Computed values

formula, case, method, remark, result
amorphous HfO2 with 6.7×10¹⁴ OH/cm², "reaction C3H9OSi* + H* → C3H10OSi at a full inhibitor layer of hexamethyldisilazane (bound by SiMe3(NHSiMe3) + H* → SiC3H9* + SiC3H11N; 2.5 per nm²), 1.19 nm² cell", transition-state theory on ωB97M-V//r2SCAN+rVV10, r2SCAN+rVV10 missed its lab check on layers' densities and losses; one patch of a glass that a learned potential made, "log10 of the site-normalised net rate (s⁻¹) at 150 °C, parallel reactions not considered -8.8; log10 of the site-normalised net rate (s⁻¹) at 250 °C, parallel reactions not considered -3.7; log10 of the site-normalised net rate (s⁻¹) at 350 °C, parallel reactions not considered -0.2; log10 of the site-normalised net rate (s⁻¹) at 450 °C, parallel reactions not considered 2.3"
"β-Si3N4(0001) surface with OH and NH densities of 6.0 and 6.0 nm⁻², respectively", "reaction O-[C4H12NSi]* + HfCl4 → O-HfCl3* + [C4H12NSi]Cl at a full inhibitor layer of bis(dimethylamino)dimethylsilane (bound by SiMe2(NMe2)2 + H* → SiC4H12N* + C2H7N; 2.0 per nm²), 1.50 nm² cell, gas at 10 Pa", transition-state theory on ωB97M-V//r2SCAN+rVV10, not checked against measurements; the slab has a lower form; with estimated vibrations, "log10 of the site-normalised net rate (s⁻¹) at 150 °C, parallel reactions not considered -17.1; log10 of the site-normalised net rate (s⁻¹) at 250 °C, parallel reactions not considered -14.0; log10 of the site-normalised net rate (s⁻¹) at 350 °C, parallel reactions not considered -11.9"
bare TiN(100), "reaction pyrrole → C4H4N* + H* (by C-H scission, with the H going to the surface's N), 1.16 nm² cell, gas at 10 Pa", transition-state theory on optB88-vdW//r2SCAN+rVV10, "r2SCAN+rVV10 missed its lab check on sticking probabilities; its electronic state is in doubt; the product can fall back, so it assumes a further step that takes 1 s; with estimated vibrations", "log10 of the site-normalised net rate (s⁻¹) at 150 °C, parallel reactions not considered -17.4; log10 of the site-normalised net rate (s⁻¹) at 250 °C, parallel reactions not considered -16.5; log10 of the site-normalised net rate (s⁻¹) at 350 °C, parallel reactions not considered -15.8; log10 of the site-normalised net rate (s⁻¹) at 450 °C, parallel reactions not considered -15.3"
amorphous Ta2O5 with 4.7 OH per nm², "reaction O-H* + SiMe3(NMe2) → O-SiMe3* + HNMe2 (SiMe3(NMe2) = (dimethylamino)trimethylsilane), 1.27 nm² cell, gas at 10 Pa", transition-state theory on r2SCAN+rVV10, this method missed its lab check on sticking probabilities; a lower path may exist; one patch of a glass that a learned potential made; the slab has a lower form; with estimated vibrations, "log10 of the site-normalised net rate (s⁻¹) at 150 °C, parallel reactions not considered 4.4; log10 of the site-normalised net rate (s⁻¹) at 250 °C, parallel reactions not considered 4.1; log10 of the site-normalised net rate (s⁻¹) at 350 °C, parallel reactions not considered 3.6; log10 of the site-normalised net rate (s⁻¹) at 450 °C, parallel reactions not considered 3.0"
clean Ru(0001) surface, "reaction C5H14NSi* + NH3 → SiMe3(NMe2) + NH2* at a full inhibitor layer of (dimethylamino)trimethylsilane (bound by SiMe3(NMe2) → SiC5H14N* + ½ H2; 1.9 per nm²), 1.57 nm² cell, gas at 10 Pa", transition-state theory on r2SCAN+rVV10, this method missed its lab check on layers' densities and losses; the loss may only thin the layer, "log10 of the site-normalised net rate (s⁻¹) at 150 °C, parallel reactions not considered -6.3; log10 of the site-normalised net rate (s⁻¹) at 250 °C, parallel reactions not considered -4.8; log10 of the site-normalised net rate (s⁻¹) at 350 °C, parallel reactions not considered -3.8; log10 of the site-normalised net rate (s⁻¹) at 450 °C, parallel reactions not considered -3.0"
clean W(110) surface, "reaction Ta(NMe2)5 → Ta(NMe2)4* + NMe2* (Ta(NMe2)5 = pentakis(dimethylamido)tantalum) at a full inhibitor layer of bis(dimethylamino)dimethylsilane (bound by SiMe2(NMe2)2 → SiC4H12N* + C2H6N*; 1.3 per nm²), 1.48 nm² cell, gas at 10 Pa", transition-state theory on rev-vdW-DF2//r2SCAN+rVV10, "not checked against measurements; a product has no bond to the surface, and might desorb; the inhibitors move aside, over an unknown barrier; with estimated vibrations", "log10 of the site-normalised net rate (s⁻¹) at 150 °C, parallel reactions not considered -36.6; log10 of the site-normalised net rate (s⁻¹) at 250 °C, parallel reactions not considered -30.8; log10 of the site-normalised net rate (s⁻¹) at 350 °C, parallel reactions not considered -26.8"
amorphous SiO2 with 4.1×10¹⁴ OH/cm², "reaction [C4H10O3P]* + Mo(cht)(CO)3 → [C4H10O3P]Mo(cht)(CO)2* + CO (Mo(cht)(CO)3 = tricarbonyl(cycloheptatriene)molybdenum) at a full inhibitor layer of butylphosphonic acid (bound by BuPO3H2 + OH* → PC4H10O3* + H2O; 3.4 per nm²), less one molecule per cell,, 1.45 nm² cell, gas at 10 Pa", transition-state theory on HSE06-D3(BJ)//r2SCAN+rVV10, not checked against measurements; an unconfirmed saddle; one patch of a glass that a learned potential made; the separated products may be too high; the slab has a lower form; with estimated vibrations, "log10 of the site-normalised net rate (s⁻¹) at 150 °C, parallel reactions not considered -8.8; log10 of the site-normalised net rate (s⁻¹) at 250 °C, parallel reactions not considered -7.3; log10 of the site-normalised net rate (s⁻¹) at 350 °C, parallel reactions not considered -6.2"
a-WO3 surface (4.1 OH nm⁻²) representing the native oxide of tungsten, "reaction O-[C3H9Si]* + HfCl4 → O-HfCl3* + [C3H9Si]Cl at a full inhibitor layer of (dimethylamino)trimethylsilane (bound by SiMe3(NMe2) + H* → SiC3H9* + C2H7N; 2.7 per nm²), less one molecule per cell,, 1.46 nm² cell, gas at 10 Pa", transition-state theory on r2SCAN+rVV10, not checked against measurements; one patch of a glass that a learned potential made; with estimated vibrations, "log10 of the site-normalised net rate (s⁻¹) at 150 °C, parallel reactions not considered -12.5; log10 of the site-normalised net rate (s⁻¹) at 250 °C, parallel reactions not considered -10.2; log10 of the site-normalised net rate (s⁻¹) at 350 °C, parallel reactions not considered -8.6"
amorphous Al2O3 with 7.2×10¹⁴ OH/cm², "reaction [C5H5N]* + Mo(CO)6 → [C5H5N]Mo(CO)5* + CO at a full inhibitor layer of pyridine (bound by pyridine → pyridine*; 0.9 per nm²), 1.11 nm² cell, gas at 10 Pa", transition-state theory on ωB97M-V//r2SCAN+rVV10, "not checked against measurements; a product has no bond to the surface, and might desorb; from a constrained structure, not a true saddle; one patch of a glass that a learned potential made; other bonds change too; the slab has a lower form; with estimated vibrations", "log10 of the site-normalised net rate (s⁻¹) at 150 °C, parallel reactions not considered -18.0; log10 of the site-normalised net rate (s⁻¹) at 250 °C, parallel reactions not considered -14.6; log10 of the site-normalised net rate (s⁻¹) at 350 °C, parallel reactions not considered -12.3"
clean Mo(110) surface, "reaction [C6H5N]H* + SiH2(NEt2)2 → [C6H5N]SiH2(NEt2)* + HNEt2 (SiH2(NEt2)2 = bis(diethylamino)silane) at a full inhibitor layer of aniline (bound by aniline → C6H6N* + ½ H2; 2.6 per nm²), 1.54 nm² cell, gas at 10 Pa", transition-state theory on r2SCAN+rVV10, not checked against measurements; an unconfirmed saddle; with estimated vibrations, "log10 of the site-normalised net rate (s⁻¹) at 150 °C, parallel reactions not considered -14.6; log10 of the site-normalised net rate (s⁻¹) at 250 °C, parallel reactions not considered -12.5; log10 of the site-normalised net rate (s⁻¹) at 350 °C, parallel reactions not considered -11.0"
"AlN(0001), with NH2 on three in four of the top Al atoms and NH3 on the rest, carrying the product of Ru(tmm)(CO)3 → Ru(tmm)(CO)2* + CO", "reaction Ru(tmm)(CO)2* + H2 → Ru(tmm)(CO)(H2)* + CO, 1.00 nm² cell, gas at 10 Pa", transition-state theory on HSE06-D3(BJ)//r2SCAN+rVV10, not checked against measurements; the adsorbed and transition states count from slightly different forms of the surface; the polar slab has an unscreened field; the precursor's own reaction is doubtful; the reference surface relaxed to a lower form; with estimated vibrations, "log10 of the site-normalised net rate (s⁻¹) at 150 °C, parallel reactions not considered -20.5; log10 of the site-normalised net rate (s⁻¹) at 250 °C, parallel reactions not considered -15.8; log10 of the site-normalised net rate (s⁻¹) at 350 °C, parallel reactions not considered -12.6; log10 of the site-normalised net rate (s⁻¹) at 450 °C, parallel reactions not considered -10.3"
clean Cu(111) surface, "reaction HfCp(NMe2)3 → Hf(C5H5)(NMe2)2* + NMe2* (HfCp(NMe2)3 = (cyclopentadienyl)tris(dimethylamido)hafnium) at a full inhibitor layer of ethanol (bound by EtOH → C2H5O* + ½ H2; 4.7 per nm²), 1.48 nm² cell, gas at 10 Pa", transition-state theory on optB88-vdW//r2SCAN+rVV10, "not checked against measurements; a surface atom is drawn up, over an unknown barrier; an unconfirmed saddle; includes a rearrangement of the surface; the inhibitors move aside, over an unknown barrier; the product can fall back, so it assumes a further step that takes 1 s; with estimated vibrations", "log10 of the site-normalised net rate (s⁻¹) at 150 °C, parallel reactions not considered -17.2; log10 of the site-normalised net rate (s⁻¹) at 250 °C, parallel reactions not considered -17.2; log10 of the site-normalised net rate (s⁻¹) at 350 °C, parallel reactions not considered -17.2"
"hydroxylated monoclinic ZrO2(-111), with 4.5 bridging OH per nm²", "reaction [C4H10O3P]H* + Ru(EtCp)2 → [C4H10O3P]Ru(EtCp)* + EtCpH (Ru(EtCp)2 = bis(ethylcyclopentadienyl)ruthenium) at a full inhibitor layer of butylphosphonic acid (bound by BuPO3H2 + OH* → PC4H10O3* + H2O; 4.5 per nm²), 1.33 nm² cell, gas at 10 Pa", transition-state theory on ωB97M-V//r2SCAN+rVV10, not checked against measurements; the reference layer relaxed to a lower form; with estimated vibrations, "log10 of the site-normalised net rate (s⁻¹) at 150 °C, parallel reactions not considered -29.2; log10 of the site-normalised net rate (s⁻¹) at 250 °C, parallel reactions not considered -24.0; log10 of the site-normalised net rate (s⁻¹) at 350 °C, parallel reactions not considered -20.4"
amorphous InGaZnO4 with 6.9 OH per nm², "reaction O-H* + Hf(NMe2)4 → O-Hf(NMe2)3* + HNMe2 (Hf(NMe2)4 = tetrakis(dimethylamido)hafnium) at a full inhibitor layer of (dimethylamino)trimethylsilane (bound by SiMe3(NMe2) + H* → SiC3H9* + C2H7N; 3.4 per nm²), less one molecule per cell,, 1.16 nm² cell, gas at 10 Pa", transition-state theory on r2SCAN+rVV10, not checked against measurements; one patch of a glass that a learned potential made; the slab has a lower form; with estimated vibrations, "log10 of the site-normalised net rate (s⁻¹) at 150 °C, parallel reactions not considered -9.3; log10 of the site-normalised net rate (s⁻¹) at 250 °C, parallel reactions not considered -8.8; log10 of the site-normalised net rate (s⁻¹) at 350 °C, parallel reactions not considered -8.4"
"OH/H-terminated Si(100)-(2×1) (one of each per dimer, all OH on the same side of the dimer row)", "reaction O-H* + SiMe3(NMe2) → O-SiMe3* + HNMe2 (SiMe3(NMe2) = (dimethylamino)trimethylsilane), 1.18 nm² cell, gas at 10 Pa", transition-state theory on rev-vdW-DF2//r2SCAN+rVV10, this method missed its lab check on sticking probabilities, "log10 of the site-normalised net rate (s⁻¹) at 150 °C, parallel reactions not considered -1.0; log10 of the site-normalised net rate (s⁻¹) at 250 °C, parallel reactions not considered -1.3; log10 of the site-normalised net rate (s⁻¹) at 350 °C, parallel reactions not considered -1.5; log10 of the site-normalised net rate (s⁻¹) at 450 °C, parallel reactions not considered -1.6"